Calculated properties

heavily doped AlP (F-43m) with 1.56% substitution of Al by Zn ([Zn] = 3.8×10²⁰ cm⁻³), periodic charge-neutral doping, pristine r2SCAN lattice constants by DFT (r2SCAN) (remark: the same calculation in HSE06 missed its lab check) → relative change in the optical effective mass due to spin-orbit coupling for the undoped host at the same hole density in the rigid-band approximation 8 %
Si3Ge (space group P-4m2) in which Bi replaces 3.12% of the Ge atoms (3.8×10²⁰ cm⁻³), ordered-alloy model, periodic arrangement of neutral dopant atoms, cell size and shape as in the undoped r2SCAN bulk by DFT (r2SCAN) (remark: the same calculation in HSE06 missed its lab check) → spin-orbit-induced relative change in m*_opt of the undoped host at equivalent rigid-band electron doping 0.0 %
P-4m2 InAlP2 doped with 1.4×10²¹ cm⁻³ Mg (12.5% of the In sites), ordered-alloy model, periodic arrangement of neutral dopant atoms, cell size and shape as in the undoped r2SCAN bulk by DFT (r2SCAN) (remark: the same calculation in HSE06 missed its lab check) → relative change in the optical effective mass due to spin-orbit coupling for the undoped host at the same hole density in the rigid-band approximation 4 %
heavily doped CdTe (F-43m) with 3.12% substitution of Te by As ([As] = 4.5×10²⁰ cm⁻³), ordered neutral dopants, lattice constants fixed at pristine r2SCAN+rVV10 values by DFT (r2SCAN) (remark: the same calculation in HSE06 missed its lab check) → relative change in the optical effective mass due to spin-orbit coupling for the undoped host at the same hole density in the rigid-band approximation 8 %
3C-SiC (space group F-43m) doped with 1.5×10²¹ cm⁻³ Se occupying 3.12% of the C sites, periodic charge-neutral doping, pristine r2SCAN lattice constants by DFT (r2SCAN) (remark: the same calculation in HSE06 missed its lab check) → spin-orbit-induced relative change in m*_opt of the undoped host at equivalent rigid-band electron doping 0.0 %
heavily doped ZnSe (F-43m) with 3.12% substitution of Se by As ([As] = 6.9×10²⁰ cm⁻³), periodic charge-neutral doping, pristine r2SCAN lattice constants by DFT (r2SCAN) (remark: the same calculation in HSE06 missed its lab check) → relative change in the optical effective mass due to spin-orbit coupling for the undoped host at the same hole density in the rigid-band approximation 22 %
ZnTe (F-43m) with 6.25% of the Te atoms replaced by Sb (1.1×10²¹ cm⁻³), ordered neutral dopants, lattice constants fixed at pristine r2SCAN+rVV10 values by DFT (r2SCAN) (remark: the same calculation in HSE06 missed its lab check) → relative change in the optical effective mass due to spin-orbit coupling for the undoped host at the same hole density in the rigid-band approximation 21 %
MgZnO2 (Pmc21) with W on 3.12% of the Mg sites (6.6×10²⁰ cm⁻³), ordered alloy, periodic array of neutral dopants, at the undoped r2SCAN lattice, site symmetry m by DFT (r2SCAN) (remark: the same calculation in HSE06 missed its lab check; another form is close in energy, and other methods may prefer it) → spin-orbit-induced relative change in m*_opt of the undoped host at equivalent rigid-band electron doping 0.0 %
heavily doped InAs (F-43m) with 3.12% substitution of In by Mn ([Mn] = 5.6×10²⁰ cm⁻³), ordered neutral dopants, lattice constants fixed at pristine r2SCAN+rVV10 values by DFT (r2SCAN) (remark: the same calculation in HSE06 missed its lab check) → relative change in the optical effective mass due to spin-orbit coupling for the undoped host at the same hole density in the rigid-band approximation 24 %
InN (P63mc) with Te on 2.78% of the N sites (8.9×10²⁰ cm⁻³), periodic array of neutral dopants, at the undoped r2SCAN lattice by DFT (r2SCAN) (remark: the same calculation in HSE06 missed its lab check) → spin-orbit-induced relative change in m*_opt of the undoped host at equivalent rigid-band electron doping 0.0 %
Si3Ge (space group P-4m2) in which In replaces 3.12% of the Ge atoms (3.8×10²⁰ cm⁻³), ordered-alloy model, periodic arrangement of neutral dopant atoms, cell size and shape as in the undoped r2SCAN bulk by DFT (r2SCAN) (remark: the same calculation in HSE06 missed its lab check) → relative change in the optical effective mass due to spin-orbit coupling for the undoped host at the same hole density in the rigid-band approximation 8 %
heavily doped InSb (F-43m) with 6.25% substitution of Sb by Te ([Te] = 9.0×10²⁰ cm⁻³), ordered neutral dopants, lattice constants fixed at pristine r2SCAN+rVV10 values by DFT (r2SCAN) (remark: the same calculation in HSE06 missed its lab check) → spin-orbit-induced relative change in m*_opt of the undoped host at equivalent rigid-band electron doping 1 %